- Si(100)-(2×1):H surface (initially one H per dimer atom) with HF added at a coverage of 1.7 nm⁻², recoil ejection of F from the surface, 7.781 eV F recoil perpendicular to and away from the surface, site 0.13 Å below the outermost atom, 1 F–Si surface bond, cell area 1.18 nm², 0 K, one run: r2SCAN molecular dynamics ΔE_pot(t = 6.26 fs) 1.37 eV, ΔE_pot(t = 13.45 fs) 3.00 eV, ΔE_pot(t = 20.51 fs) 4.04 eV, ΔE_pot(t = 31.01 fs) 5.13 eV, ΔE_pot(t = 43.01 fs) 5.90 eV, ΔE_pot(t = 58.01 fs) 6.30 eV